Simulation summary

Fe3RuP4 in C2 by PET-OMat-S (machine-learned potential) -> formation energy per atom -0.33 eV/atom
CSiGe2 in Pmn21 by r2SCAN+rVV10 (remark: doubtful: it includes the strain energy of another functional's geometry) -> formation energy per atom 0.32 eV/atom
(11-20)-oriented Ga2Zn2MgBa surface in P-3m1, thickness t = 8.8 Å by HSE06 hybrid DFT (remark: doubtful: it includes the strain energy of another functional's geometry) -> γ_surf 0.71 J/m2
IrPTe in Pca21 by r2SCAN+SOC -> effective mass of electrons 0.58 m_e
Sn2Si6C7Ge in Cm, neutral V_Sn (site 2 of 2), supercell size: 32 atoms, reference: pure elements by r2SCAN+SOC (remark: doubtful: it includes the strain energy of another functional's geometry) -> defect formation energy 3.81 eV
Sn2Sr4SbP3 in Cm by HSE06 hybrid DFT -> average volume per atom 29.3 Å³ per atom
CoP2O7 in C2 by r2SCAN+rVV10 -> max. atomic spin moment ms 3.293 μ_B
BaBPO5 in P3121, S substituting for O (next to 1 B and 1 P), 1 in 15 by HSE06 hybrid DFT -> a 7.339 Å, unit-cell parameter c 7.038 Å, average nearest-neighbor distance at the 2-coordinate dopant site 1.998 Å, change in average atomic volume 6.737 %
CuPt2SrSi2 in P-3m1, As_Si, 1-in-8 replacement by r2SCAN meta-GGA -> a 4.169 Å, unit-cell parameter c 7.284 Å, average nearest-neighbor distance at the 7-coordinate dopant site 2.758 Å, change in average atomic volume 0.553 %
Zr2TiNbN4 in P-6m2, neutral N vacancy (7-fold site), 72-atom cell by r2SCAN+D3(BJ) -> electronic DOS in a window of about ±0.4 eV centered on the Fermi energy 0.343 states/eV per atom
RhTeS2 in R-3m by GAM (remark: doubtful: it includes the strain energy of another functional's geometry) -> formation energy per atom -0.02 eV/atom
Ga2TeS, neutral V_S in a sheet, 48-atom host supercell by r2SCAN meta-GGA -> separation of the outermost nuclei along the surface normal 4.860 Å, average outward breathing displacement of the defect's nearest neighbours -0.070 Å, largest displacement magnitude among host-lattice atoms 0.112 Å